Simulation summary

w-AlN, S(N)-Hf(Al) complex, charge +1, spin 1/2, about Cs symmetry, nucleus: Al with 3 N at 1.85 to 1.86 Å and 1 S at 2.21 Å, 3.75 Å from the atom with the most spin, mean of 2 alike
functional: PBEsol on HSE06 geometries
remark: the isotropic part lacks core polarization
²⁷Al Fermi contact coupling A_iso: 8.83 MHz
²⁷Al anisotropic hyperfine constant b (A∥ = a + 2b): 1.18 MHz

alpha-Al2O3 (#167), V(O)-Ca(Al) complex, charge 0, spin 1/2, about C1 symmetry, nucleus: Al with 5 O at 1.76 to 1.98 Å, 3.79 Å from the atom with the most spin
functional: hybrid DFT (HSE06)
remark: the isotropic part lacks core polarization
²⁷Al Fermi contact coupling A_iso: 30.1 MHz
²⁷Al anisotropic hyperfine constant b (A∥ = a + 2b): 5.06 MHz